Computed values

Compound & Case & Theory & Remark & Harmonic vibrational frequency of the band's lowest mode [cm⁻¹] & Upper end of the band's harmonic frequency range [cm⁻¹] \\
\hline
hydroxylated α-cristobalite SiO2(101) (single silanols, 4.9 OH/nm²) & band of the antisymmetric C-H stretch of CH3 bonded to N (the 2nd highest in wavenumber of 3 such; 3 modes per cell) at the reacting site after the step Hf-O-H* + SiH(NMe2)3 → Hf-O-SiH(NMe2)2* + HNMe2 (earlier: HfCl4 binds at O-H and loses Cl as HCl, then H2O replaces the grafted group's Cl with OH, releasing HCl (three times)), 1.6 nm² surface cell & r²SCAN+rVV10 & such values missed their lab check in r2SCAN+rVV10; the product may have lower forms & 3046 & 3070 \\